Calculated properties

Q: What does DFT (r2SCAN) give for Au₂BiPd₃ [P3̄m1, No. 164]?
A: The absorption cross section per unit volume of a small sphere in water from 400 to 700 nm is 17 μm²/μm³ and the absorption cross section per unit volume of a small sphere in water from 700 to 1350 nm is 6.2 μm²/μm³.

Q: What does DFT (r2SCAN) give for Mg4Pt [Pbam]?
A: The absorption cross section per unit volume of a small sphere in water from 400 to 700 nm is 20 μm²/μm³ and the absorption cross section per unit volume of a small sphere in water from 700 to 1350 nm is 3.2 μm²/μm³.

Q: What does DFT (r2SCAN) give for InNi₆Ti [P4/mmm, No. 123]?
A: The absorption cross section per unit volume of a small sphere in water from 400 to 700 nm is 13 μm²/μm³ and the absorption cross section per unit volume of a small sphere in water from 700 to 1350 nm is 2.5 μm²/μm³.

Q: What does r²SCAN+rVV10 give for VHSe [P21/m]?
A: The absorption cross section per unit volume of a small sphere in water from 400 to 700 nm is 9.6 μm²/μm³ and the absorption cross section per unit volume of a small sphere in water from 700 to 1350 nm is 5.4 μm²/μm³.

Task: estimate the DFT (r2SCAN) result for La₃Ru₂Sn₃ [C2/m, No. 12].
Answer: absorption cross section per unit volume of a small sphere in water from 400 to 700 nm 15 μm²/μm³ and absorption cross section per unit volume of a small sphere in water from 700 to 1350 nm 5.0 μm²/μm³

Task: estimate the r²SCAN+rVV10 result for FLa₈P₃Se₄ [R3̄m, No. 166].
Answer: absorption cross section per unit volume of a small sphere in water from 400 to 700 nm 13 μm²/μm³ and absorption cross section per unit volume of a small sphere in water from 700 to 1350 nm 27 μm²/μm³

Task: estimate the DFT (r2SCAN) result for Fe₃Ni₂ [R3̄m, No. 166].
Answer: absorption cross section per unit volume of a small sphere in water from 400 to 700 nm 15 μm²/μm³ and absorption cross section per unit volume of a small sphere in water from 700 to 1350 nm 5.0 μm²/μm³

Task: estimate the DFT (r2SCAN) result for TmNiAl4 [Cmcm].
Answer: absorption cross section per unit volume of a small sphere in water from 400 to 700 nm 11 μm²/μm³ and absorption cross section per unit volume of a small sphere in water from 700 to 1350 nm 4.5 μm²/μm³

Task: estimate the DFT (r2SCAN) result for C₂CaCoFe [I4̄m2, No. 119].
Answer: absorption cross section per unit volume of a small sphere in water from 400 to 700 nm 19 μm²/μm³ and absorption cross section per unit volume of a small sphere in water from 700 to 1350 nm 7.8 μm²/μm³

Q: What does DFT (r2SCAN) give for Ta2C [P-31m]?
A: The absorption cross section per unit volume of a small sphere in water from 400 to 700 nm is 12 μm²/μm³ and the absorption cross section per unit volume of a small sphere in water from 700 to 1350 nm is 5.4 μm²/μm³.

Task: estimate the DFT (r2SCAN) result for Ga₂IrLaRh [I4̄m2, No. 119].
Answer: absorption cross section per unit volume of a small sphere in water from 400 to 700 nm 18 μm²/μm³ and absorption cross section per unit volume of a small sphere in water from 700 to 1350 nm 5.9 μm²/μm³

Task: estimate the DFT (r2SCAN) result for NbRh2Pt6 [P42/mnm].
Answer: absorption cross section per unit volume of a small sphere in water from 400 to 700 nm 8.1 μm²/μm³ and absorption cross section per unit volume of a small sphere in water from 700 to 1350 nm 3.0 μm²/μm³